Simulation summary

With HSE06 hybrid DFT, we obtain for the carbon–niobium complex (C(O)–Nb(Hf)) in monoclinic HfO2 (space group P2_1/c) (remark: C_O–Nb_Hf(+5) may not be converged) a metastable charge-state transition level (+6/+5) referenced to the VBM of 1.24 eV and a metastable charge-state transition level (+6/+5) under the CBM of 4.44 eV.